Simulation summary

compound, space group, system, theory, remark, result
reaction Al(CH3CH(CH2)CH3)(Cp)* → Al(Cp)* + CH3CH(CH2)CH3* on Al-terminated Al3Ti(110), -, -, rev-vdW-DF2, "this method missed its lab check; no saddle, as the path falls straight to the products", energy of the highest point on the proposed path relative to the adsorbed reactant 0.09 eV
gas-phase DI channel e⁻ + InHI₂ → 2e⁻ + InHI⁺ + I, -, -, ωB97M-V//ωB97X-D3(BJ), not checked against measurements, thermochemical onset at 0 K 9.79 eV
amorphous hydrogenated silicon nitride (SiN:H) with 20 atomic percent hydrogen (simulation cell Si₄₄N₆₂H₂₆), -, "reaction Si-N + H2 → Si-H + H-N of one molecule with one Si-N bond, attack on the Si of an SiN4 unit at one 1.75 Å bond chosen for a low saddle point, leaving N shared by 3 Si at 116° and 133° to that bond", rev-vdW-DF2 on r2SCAN+rVV10 geometries, not checked against measurements; the glass is a bond-switching model, pre-reaction complex (PRC) formation energy from the free gas molecule and the empty glass host 0.09 eV
GaI₃ adsorbate on the (101) surface of α-cristobalite SiO₂ with a single silanol coverage of 4.9 per nm², -, "undissociated, 0.61 molecules/nm²", r2SCAN+rVV10, -, "shortest Ga(adsorbate)-O(surface) bond length 2.02 Å; shortest H-bond distance r(H···I), surface O-H donor 2.71 Å; largest-magnitude change in Ga-I bond length on adsorption (signed) 0.088 Å"
the intermediate in the aqueous cleavage of the Si-N bond of Si(NH2)2F-NHSiH3 (a cluster model of silicon nitride) by OH⁻, -, "no further explicit waters, etchant at 1 mol/L, associative path; at this point: adduct", ωB97M-V/SMD//B3LYP-D4, -, Si(central)–N(leaving) Wiberg index 0.68; intrinsic atomic orbital partial charge on the central silicon atom 1.77 e; IAO charge on the leaving N -1.19 e; Wiberg bond order (WBO) of the new silicon–oxygen bond 0.55
upward diffusion of subsurface nitrogen at the Al/Sc-terminated (111) facet of Al₃Sc, -, "surface coverage of 4.6 N atoms per nm², 4 per supercell, most weakly adsorbed atom going from its most favorable site no deeper than 2.15 Å to its most favorable surface site, the rest left on the surface", RPBE + harmonic transition-state theory on rescaled rev-vdW-DF2 geometries and vibrations, not checked against measurements, log₁₀[k(200 °C)/s⁻¹] 6.0; log₁₀[k(300 °C)/s⁻¹] 7.3; log₁₀[k(400 °C)/s⁻¹] 8.1
"InGaZnO₄ (amorphous, quench rate = 270 K/ps)", -, "In atom (bonded to 6 O; 2.74 Å from the defect) at interstitial H (charge +1; as a hydroxyl; nearest metals Ga at 2.4 Å, Zn at 2.6 Å, Ga at 2.6 Å, In at 2.7 Å and In at 2.7 Å)", DFT-r2SCAN, "not checked against measurements; a learned potential made the glass; without the cell's charged background, about 0.2 eV higher per unit of positive charge; with the core hole its sign may differ", initial-state In 1s binding energy relative to the average for indium in the defect-free film 0.12 eV; defect-induced initial-state shift in the In 1s binding energy of the same atom 0.04 eV
gas-phase oxidative addition of HI to Pt(CH₃)₂ to form PtH(CH₃)₂I, -, -, ωB97X-D3(BJ), -, Hirshfeld charge of Pt in the first reactant 0.17 e; separation between the I and H atoms of the second reactant's reacting bond 1.61 Å; MBO(I–H) for the reacting bond in the second reactant 0.99; Hirshfeld charge on I in the second reactant -0.06 e
SiH3(NiPr2) adsorbed on bare monoclinic ZrO2(-111), -, "coverage 0.75 per nm², intact", r2SCAN+rVV10, not checked against measurements, "E_slab+ads − E_slab − E_ads,free -1.26 eV"
V_O in a-In-Ga-Zn-O (In:Ga:Zn = 5:1:6), -, realization no. 6 of the 162-atom cell, r2SCAN + transition-state theory, a learned potential made the glass; not checked against measurements, base-10 logarithm of the defect diffusivity in cm²/s at 100 °C in the +2 charge state -13.4; base-10 logarithm of the defect diffusivity in cm²/s at 200 °C in the +2 charge state -10.9; base-10 logarithm of the defect diffusivity in cm²/s at 300 °C in the +2 charge state -9.3; base-10 logarithm of the defect diffusivity in cm²/s at 400 °C in the +2 charge state -8.3
gas-phase reaction ZrEt4 + NH3 → ZrEt3(NH2) + C2H6, -, -, r2SCAN-D4//PBE0-D3(BJ), not checked against measurements, ΔH_rxn at 298 K -121.4 kJ mol⁻¹
gas-phase dissociation InMe2Br → InMeBr + CH3, -, -, PBE0-D3(BJ)//ωB97X-D3(BJ), not checked against measurements, bond dissociation energy at 0 K 2.54 eV
"bare Ru(0001) versus methylated amorphous SiO₂ (a model of SiOCH), with 2.8 Si-CH₃ and 1.4 OH per nm²", -, "initial uptake of RuO4 after the inhibitor acetylacetone (enol) (100 Pa; a full layer wherever it stays), 10 Pa precursor partial pressure", transition-state theory on optB88-vdW//r2SCAN+rVV10 (no better than guessing on published processes), "r2SCAN+rVV10 missed its lab check on sticking probabilities; first steps on ideal surfaces, not a film's selectivity; one patch of a glass that a learned potential made; the slab may have a lower form; this approach missed its lab check on selectivity; uptake on Ru(0001) may be too high; uptake on SiOCH may be too low", orders of magnitude by which uptake on Ru(0001) is faster than on SiOCH at 150 °C 12.0; orders of magnitude by which uptake on Ru(0001) is faster than on SiOCH at 250 °C 10.5; orders of magnitude by which uptake on Ru(0001) is faster than on SiOCH at 350 °C 9.5
bare α-Al2O3(0001), -, "F atom (in F4Mo; bonded to Mo; one of 3 alike) of reacted MoF6 (split into F4Mo (on Al and O) and 2 × F (on Al)), coverage 0.73 per nm²", r2SCAN+rVV10, other products may be lower, bond length d(F-Mo) 1.83 Å; z − z(top heavy atom of the adsorbate-free surface) 2.2 Å
pair of neutral B and Pd atoms in vacuum, -, "head-on approach along the lowest potential curve found, at the stated c.m. energy", scalar-relativistic ωB97M-V, not checked against measurements, classical turning point at 1 eV 1.341 Å; classical turning point at 3 eV 1.282 Å; classical turning point at 10 eV 1.156 Å; classical turning point at 30 eV 0.991 Å; classical turning point at 100 eV 0.787 Å; classical turning point at 300 eV 0.589 Å
tantalum disilicide, "P6₂22, no. 180", C substituting for Ta in an off-center position, PBEsol + defect scattering theory, not checked against measurements, isotropic average of the dilute-limit defect resistivity per at.% 64.5 μΩ cm per at.%